1. zinc-blende indium phosphide (#216), Se–Mg complex (Se<sub>P</sub>–Mg<sub>In</sub>), charge 0, atom: Se with 1 Mg at 2.63 Å and 3 In at 2.70 Å, part of the defect: PBEsol ΔSCF on r²SCAN geometries (remark: such values missed their lab check, which had only other elements; one k-point can split like atoms by about 0.3 eV) Se 3d core-level shift with respect to Se_P in the +1 charge state -0.33 eV